| Compound | System | Theory | Remark | Core-level In 3d5/2 binding-energy shift (relative to the substrate's own line) [eV] |
|---|---|---|---|---|
| bare (111) surface of cubic bixbyite In2O3 | surface In atom (bonded to 5 O, and to F of the adsorbate; 1.2 Å below the adsorbate-free surface's top heavy atom; one of 2 alike) beside reacted WF6 (split into F5W (on In and O) and F (on In)), adsorbate coverage of 0.56 per nm² | PBEsol ΔSCF on r2SCAN+rVV10 geometries | its lab check passed, but had no case like this; other products may be lower | 0.22 |